| Crystal | Space group | Theory | Result |
|---|---|---|---|
| LaLuCu<sub>2</sub>O<sub>2</sub>Te<sub>2</sub> | P4mm | HSE06 | formation enthalpy -2.0 eV/atom |
| Sc2SiGeSe6 | R3 | r²SCAN+D3(BJ) | calculated minimum direct band gap 1.547 eV |